DFT results

AlB2-type niobium diboride, (10-11) facet, film thickness 4.2 Å; DFT-PBEsol; surface energy γ: 2.47 J m⁻²
Pb3HfZrTiO9 (Cm); DFT-PBE; calculated density: 8.483 g/cc; average nearest-neighbour interatomic distance: 2.083 Å; a-axis lattice constant: 10.24 Å; lattice constant b: 5.803 Å; c lattice constant: 7.137 Å; β angle of the conventional unit cell: 90.34 degrees
beta-zirconium nitride chloride, two-dimensional (2D) nanosheet, N = 2 layers; HSEsol; VBM depth below vacuum: 7.32 eV
AlCu₃In₂O₆ (C2/m, monoclinic), (100) facet, film thickness 15.2 Å; DFT-PBE; EA: 4.58 eV
In2AlP2As (P3m1), (11-20) surface, 8.2 Å film; SCAN; VBM depth below vacuum: 5.48 eV
TaW, (100) film, about 8 Å thick, with V for the outermost Ta; DFT-PBE; workfunction: 3.66 eV
CaFe2P2 (I4/mmm), (101) surface, 3.6 Å film; DFT-r2SCAN (remark: doubtful: it includes the strain energy of another functional's geometry); surface energy γ: 1.79 J m⁻²
SSeSn (P3m1, trigonal), point defect Cl(S) (site 2 of 3), on 1 of 12 sublattice sites; PET-OMat-S+D3(BJ) (machine-learned potential); energy of substitution: -0.67 eV
GeSi₃ (R3m, rhombohedral), (11-20) facet, 3.9 Å slab, dangling bonds saturated with H; RPBE; EA: 2.82 eV
Na2Au (I4/mcm), neutral Au vacancy, 24-atom cell; DFT-PBEsol; DOS within ~0.4 eV of EF: 0.297 states/eV per atom
GeHfO₈SiSn (P2, monoclinic); DFT-PBE; theoretical band gap Eg: 2.34 eV
LiNaSe₄Y₂ (C2/m, monoclinic); MACE-MPA-0 (machine-learned potential); incompressibility: 38 GPa
Co2NiSi6 (P-3m1); DFT-PBEsol; DOS within ~0.4 eV of EF: 0.225 states/eV per atom
CoCu (P-6m2, hexagonal); DFT-PBE; a-axis lattice constant: 2.499 Å; c lattice constant: 4.252 Å; calculated density: 8.843 g/cc; average nearest-neighbour interatomic distance: 2.499 Å; separation of the closest pair of atoms: 2.499 Å
Al₃As₂InSb₂ (Fmm2, orthorhombic); DFT-PBEsol; average distance from Al to its 4 nearest neighbors: 2.567 Å
AgCuCl2 (P3m1); DFT-PBE; a-axis lattice constant: 3.946 Å; c lattice constant: 6.922 Å; calculated density: 4.312 g/cc; average nearest-neighbour interatomic distance: 2.398 Å; separation of the closest pair of atoms: 2.320 Å